Simulation summary

At the PBE+D3(BJ) level, a neutral Se-site vacancy (site 1 of 4) in TiHf3S4Se4 (P3m1, #156) (48 atoms/cell) (remark: doubtful: the moment doesn't fit the electron count, so bands are partly filled on this k-mesh) shows a net spin moment of the cell of 1.223 μB and a largest spin moment on one atom of 0.105 μB.

According to PBEsol, Pb substituting for Ga (site 1 of 2) in InGa4AlP6 (R3) (1 in 8) (remark: doubtful) has a net spin moment of the cell of 0.248 μB and a largest spin moment on one atom of 0.029 μB.